{"compound": "beta-silicon carbide", "system": "Ni_C, neutral", "method": "GGA-PBEsol", "remark": "from a small supercell, whose images affect the defect strongly; the force constants are rough", "k_stretch(Ni–Si) for the 2 nearest Si atoms [eV/Å²]": 15.4, "Ni–Si bond-stretching force constant k (3rd–4th closest Si atoms) [eV/Å²]": 11.5}